{"compound": "Ga4Al3N7", "space_group": "Cm", "system": "Mn substituting for Al (site 2 of 3), 11.1% Mn", "method": "r2SCAN+rVV10", "net magnetic moment of the simulation cell (spin only) [Bohr magnetons]": 4, "maximum site-projected spin moment [Bohr magnetons]": 3.318}
{"compound": "GaBiO3", "space_group": "P2_1/c", "system": "Zn substitutional on Ga (ZnGa), on 1 of 8 sublattice sites", "method": "r2SCAN", "net magnetic moment of the simulation cell (spin only) [Bohr magnetons]": 1, "maximum site-projected spin moment [Bohr magnetons]": 0.194}
{"compound": "PtMnSe4", "space_group": "C2/m", "system": "Cr substitutional on Mn (CrMn), on 1 of 6 sublattice sites", "method": "PBEsol+SOC", "remark": "not the ground state; doubtful: the moment doesn't fit the electron count, so bands are partly filled on this k-mesh", "net magnetic moment of the simulation cell (spin only) [Bohr magnetons]": 17.12, "maximum site-projected spin moment [Bohr magnetons]": 3.023, "largest orbital moment magnitude on any atom [Bohr magnetons]": 0.031}
{"compound": "MnCs2F5", "space_group": "P4/mmm", "system": "Cd substitutional on Mn (CdMn), on 1 of 4 sublattice sites", "method": "PBEsol", "remark": "not the ground state", "net magnetic moment of the simulation cell (spin only) [Bohr magnetons]": 11, "maximum site-projected spin moment [Bohr magnetons]": 3.414}
{"compound": "MoNbV2Te8", "space_group": "Pmm2", "system": "neutral vanadium vacancy defect (Va_V) (site 2 of 2), 24-atom supercell", "method": "r2SCAN", "remark": "doubtful", "net magnetic moment of the simulation cell (spin only) [Bohr magnetons]": 1.776}
{"compound": "MnCoCa3O6", "space_group": "R-3c", "system": "neutral Co-on-Mn antisite defect (CoMn), 44-atom supercell", "method": "r2SCAN+rVV10", "net magnetic moment of the simulation cell (spin only) [Bohr magnetons]": 26, "maximum site-projected spin moment [Bohr magnetons]": 2.970}
{"compound": "defect wurtzite HC2N3", "system": "neutral H vacancy defect (VH), 48-atom supercell", "method": "r2SCAN", "net magnetic moment of the simulation cell (spin only) [Bohr magnetons]": 1, "maximum site-projected spin moment [Bohr magnetons]": 0.490}
{"compound": "cubic pyrochlore calcium pyrotantalate", "system": "Ag substitutional on Ca (AgCa), on 1 of 8 sublattice sites", "method": "r2SCAN", "net magnetic moment of the simulation cell (spin only) [Bohr magnetons]": 1, "maximum site-projected spin moment [Bohr magnetons]": 0.405}